DFT results

Within TM, Ca₂PtRhSi₂ [P2₁/m] (remark: doubtful: it includes the strain energy of another functional's geometry) is found to have a heat of formation of -0.82 eV atom⁻¹. A sheet of ordered Hf₀.₈Zr₀.₂Se₂ [C2/m] (1L) was studied in PBE0@PBE, where its ionization potential equals 6.37 eV. Within GGA-PBEsol, V₃PtS₇Te [R3m] is found to have an atomic volume of 18.0 A^3/atom. Bi substituting for Te in MgTe [R-3m] (1 in 14) was studied in vdW-DF (remark: doubtful: it includes the strain energy of another functional's geometry), where its substitution energy E_sub equals 2.47 eV. Within HSE06 hybrid DFT, Pt₄NiCo₅ [Cmmm] is found to have a calculated bandgap of 0.00 eV. Within HSEsol, the SrPtH₄(001) surface [Immm] (film thickness 3.5 Å) is found to have a calculated E_g^dir of 2.568 eV. the bcc Fe(110) surface (film thickness 7.9 Å) was studied in DFT-LDA, where its workfunction equals 5.27 eV. As measured, it has a work function of 5.05 eV (bcc, single crystal, (110) face). Within r²SCAN+D3(BJ)-ATM, the point defect Bi_Ca in perovskite CaSnO₃ (1-in-8 replacement) is found to have a substitution energy E_sub of 6.48 eV.